Computed values

- near-interface Ge vacancy in Al2O3/Ge(001), Ge side of interface 1 (upper Ge(001) face adjoining Al2O3), depth 7.6 Å, site with 4 Ge neighbors: HISS (remark: one site in one model; one charge is only metastable; includes a wider rearrangement of the stack; a nearby site is lower; a lower state of another sort isn't counted; not converged with the cell's size; the same calculation in HSE06 missed its lab check) transition level above valence band of Ge (-3/-4) 1.11 eV
- regular Ge-Ge bond near the Ge(001)/GeO2 interface (nitrided GeO2), z = 1.1 Å into Ge, with z = 0 at interface 2: HISS (remark: one site in one model; a metastable level in HSE06; its rebonding leaves an atom further out short of a bond; the same calculation in HSE06 missed its lab check) transition level above valence band of Ge (+2/+1) 0.20 eV